DFT results

formula & case & theory & remark & energy relative to AbBcBbA BaAcAaB stacking [meV per unit cell] & vdW gap d_vdW (atomic plane to atomic plane) [Å] & Δφ (electrostatic potential in vacuum, above minus below) [mV] \\
\hline
antiparallel bilayer of WSi2N4 on MoSi2N4 midway between AbBcBbA BaAcAaB and AbBcBbA CbBaBbC stacking & site order bottom to top, uppercase = anion, coherently strained layers & r²SCAN+rVV10 & not checked against measurements & 33.40 & 3.083 & 0.7 \\